Computed values

| Compound | System | Theory | Remark | Reverse reaction barrier measured from an intermediate [eV] |
|---|---|---|---|---|
| hydroxylated MgO (111) surface carrying 13.1 bridging OH per square nanometre | reaction OH* + CF3COOH → O2CCF3* + H2O (surface group's replacement), 0.91 nm² cell | HSE06-D3(BJ)//r²SCAN+rVV10 | not checked against measurements; a barrierless path may exist; a higher saddle may lie on the way; a lower path may exist; the saddle covers only a later part of the step; the saddle covers only part of the step; the saddle may be that of another motion | 1.00 |